DFT results

Q: What does DFT (LDA) give for Ga substituting for Ge (3-fold site) in Cr3Ge2 [P-6m2] (1 in 12) (remark: doubtful: it includes the strain energy of another functional's geometry)?
A: The substitution energy is 0.0 eV.

Q: What does DFT-PBE give for tin substituting for aluminum (Sn_Al) in ordered Ga0.5Al0.5B2N3 [Cm] (1 in every 6 substituted)?
A: The substitution energy is 8.0 eV.

Task: estimate the DFT-PBEsol result for zinc substituting for mercury (Zn_Hg) in HgLa [P4/mmm] ((001)-oriented, in-plane biaxial strain of +3%, 1 of 16 sites doped).
Answer: substitution energy 0.6 eV

Q: What does PW91 give for bismuth substituting for titanium (Bi_Ti) in Ti2ZrSr3O9 [P-3] (1 in every 6 substituted) (remark: doubtful: it includes the strain energy of another functional's geometry)?
A: The substitution energy is 8.0 eV.

Q: What does MACE-MPA-0 (machine-learned potential) give for a B-for-Zn substitution in Zn3Hg3Se3Te2S [P31m] (sublattice concentration 1/9)?
A: The substitution energy is 2.7 eV.

Task: estimate the DFT-PBEsol result for sulfur substituting for nitrogen (S_N) (site 4 of 4) in Sc5YN6 [P2/m] (1 in every 12 substituted) (remark: doubtful: it includes the strain energy of another functional's geometry).
Answer: substitution energy 1.0 eV

Q: What does DFT-PBE give for tantalum substituting for molybdenum (Ta_Mo) in ordered W0.5Mo0.5O3 [P4mm] (1 in every 4 substituted)?
A: The substitution energy is -1.4 eV.

Q: What does DFT-PBEsol give for Zr substituting for Ta (next to 3 C) in Ta4CN [P-3m1] (1 in 16)?
A: The substitution energy is 0.0 eV.

Q: What does LAK give for bismuth substituting for germanium (Bi_Ge) in Si2CGe [P3m1] (1 in every 9 substituted) (remark: doubtful: it includes the strain energy of another functional's geometry)?
A: The substitution energy is 3.3 eV.

Task: estimate the DFT-r2SCAN result for Ag substituting for Au (5-fold site) in ThAu2Al2 [Cmme] (1 in 12).
Answer: substitution energy 1.3 eV

Q: What does DFT-PBE give for tantalum substituting for titanium (Ta_Ti) (site 3 of 3) in Ti3VSi4 [Pmmm] (1 in every 12 substituted) (remark: doubtful: it includes the strain energy of another functional's geometry)?
A: The substitution energy is 0.6 eV.

Task: estimate the DFT-PBEsol result for tin substituting for gallium (Sn_Ga) in ordered In0.75Ga0.25P [Amm2] (1 in every 4 substituted) (remark: doubtful).
Answer: substitution energy 1.1 eV